First-principles data

At the DFT (PBEsol) level, Sr2Ag2NiO2Se2 in I4/mmm shows a bulk modulus of 75 GPa.

At the r2SCAN meta-GGA level, the (11-20) surface of Ni3AuInBi in P3m1 (8.8 Å film) shows a vacuum work function of 4.43 eV.